hexagonal AlAg (P-6m2), [0001] axis strained uniaxially by +0.8% by DFT (PBE) => unit cell dimension a 2.971 Å, lattice constant c 4.444 Å, theoretical density 6.591 g cm⁻³, average nearest-neighbour interatomic distance 2.807 Å, shortest Ag–X distance (X in the first shell) 2.807 Å, longest Ag–neighbour distance in the first coordination sphere 2.971 Å